amorphous InGaZnO4, O atom (neighbours Zn at 1.89 Å (which has 4 O), Ga at 1.97 Å (4 O), In at 2.37 Å (6 O), In at 2.37 Å (6 O); 1.89 Å from the defect) at an O vacancy (charge 0; the missing O was bonded to 1 In and 2 Ga; nearest metals Ga at 1.6 Å, Ga at 1.8 Å, In at 2.3 Å, Zn at 2.9 Å and Zn at 3.0 Å), 1 eV broadening, energy scale calibrated to ZnO's measured peak / r2SCAN with a full core hole (remark: such values missed their lab check; a learned potential made the glass) / O K-edge absorption onset at a cross section of 0.25 Mb 531.33 eV / centroid energy of the O K-edge absorption spectrum between 528 and 548 eV 538.43 eV / oxygen K-edge absorption peak energy (1st of 3 peaks) 533.6 eV / O K-edge photoabsorption peak location (no. 2 of 3) 537.0 eV / photon energy at the 3rd of 3 O K-edge absorption maxima 540.1 eV